DFT results

1. O monovacancy near the interface of HfO2-capped, In-terminated InP(001), 2.1 Å into the amorphous HfO2 from interface 1, the upper cation-terminated (001) face of InP against HfO2, at a site bonded to 3 Hf: HISS (remark: one site in one model; one charge is only metastable; includes a wider rearrangement of the stack; the carrier is trapped on other atoms nearby; not converged with the cell's size; a lower structure may be missing; the same calculation in HSE06 missed its lab check) (+2/0) charge transition level above the VBM of InP 2.72 eV